Simulation summary

Q: What does transition-state theory on rev-vdW-DF2//r2SCAN+rVV10 give for the reaction [C6H5N]H* + AlHMe2 → [C6H5N]AlHMe* + CH4 (AlHMe2 = hydridodimethylaluminium) at a full inhibitor layer of aniline (bound by aniline → C6H6N* + ½ H2; 4.5 per nm²) on bare TiN(100) (1.78 nm² cell, gas at 10 Pa) (remark: not checked against measurements; from a constrained structure, not a true saddle; the top may be a constrained point on the way into the layer; with estimated vibrations)?
A: The log10 of the rate constant from the adsorbed state in s⁻¹ at 250 °C is 1.7, the log10 of the back-reaction rate constant in s⁻¹ at 250 °C is -2.5 and the log10 of the reactive uptake coefficient at 250 °C is -13.6.

Task: estimate the transition-state theory on rev-vdW-DF2//r2SCAN+rVV10 result for dichlorobis(cyclopentadienyl)hafnium adsorbed on a full inhibitor layer of aniline (bound by aniline → C6H6N* + ½ H2; 2.7 per nm²) on bare W(110) (1.48 nm² cell, gas at 10 Pa) (remark: not checked against measurements; with estimated vibrations).
Answer: log10 θeq of the intact molecule at 250 °C, neglecting reactions -7.1